Computed values

DFT (PBEsol) predicts that orthorhombic Sc₄SbTe₃ (Cmmm) has an electronic density of states near the Fermi level (within about 0.4 eV) of 0.646 states/eV per atom. DFT (PBEsol) predicts that Hf2TiVN4 (R-3m) has a mean atomic volume of 10.2 A^3/atom. HISS predicts that the (101̄1) facet of rhombohedral In₂Ti₂N (R3̄m) (5.4 Å thick film) has a work function Φ of 3.56 eV. SG4 gives a (001) film of SrPtIn (about 14 Å thick (on the ordered crystal's own axes), with Au for the outermost Pt) a work function Φ of 3.45 eV. hybrid DFT (HSE06) predicts that the (1 0 0) facet of orthorhombic HPN₂ (P2₁2₁2₁) (9.3 Å thick film) has a calculated smallest valence-to-conduction band gap at the same k-point of 3.458 eV. DFT (PBEsol) predicts that a Ru substitutional on Ge in monoclinic Sr₂GeO₄ (strontium orthogermanate) (P2₁/c) (1 out of 4) has a substitution energy E_sub of 4.23 eV. hybrid DFT (HSE06) gives a neutral Si self-interstitial in trigonal Ge₂Si₅C₅ (P3m1) (48 atoms/cell) an electronic density of states near the Fermi level (within about 0.4 eV) of 0.073 states/eV per atom. r²SCAN+SOC predicts that the (112̄0) facet of hexagonal Pd₂La₂SiAs (P6̄m2) (4.3 Å thick film) has an electronic density of states near the Fermi level (within about 0.2 eV) of 0.707 states/eV per atom. hybrid DFT (HSE06) predicts that the (112̄0) facet of trigonal Zn₂YbAs₂ (P3̄m1) (6.2 Å thick film) (remark: doubtful: it includes the strain energy of another functional's geometry) has a surface formation energy of 0.76 J/m2. rev-vdW-DF2 predicts that the (0 1 0) facet of monoclinic SiGe (Cm) (film thickness: 7.9 Å, termination: H) has a conduction band minimum below the vacuum level of 3.56 eV. DFT (r2SCAN) predicts that the (100) surface of CaAuInGa (C2/m) (10.4 Å film) has a surface formation energy of 0.77 J/m2. DFT (PBEsol) gives a neutral Co antisite on the Mg site in cubic CoRuTaMg (F4̄3m) (supercell size: 32 atoms, reference: pure elements) a ΔEf of 1.15 eV. MS0 gives tetragonal GaAlTl₂Se₄ (I4̄2m) (remark: doubtful: the cell and its end members may not have kept one structure) an enthalpy of mixing ΔH_mix from the I4/mcm end members TlGaSe₂ and TlAlSe₂ of 0.113 meV per atom. r²SCAN+D3(BJ)-ATM predicts that the (1 0 1) facet of tetragonal YSrSe₂F (P4/nmm) (7.8 Å thick film) has a calculated bandgap of 1.66 eV. DFT (PBEsol) predicts that the (1 1 0) facet of tetragonal CaSr₄O₅ (I4/m) (22.6 Å thick film) has a surface formation energy of 0.94 J/m2. hybrid DFT (HSE06) gives orthorhombic CaTiO₃ (calcium titanium trioxide) (Imma) a calculated largest gap near EF of 3.761 eV and a calculated HOMO-LUMO gap of 3.761 eV. When CaTiO3 (Pnma) is measured, the band gap is 3.5 eV (powder).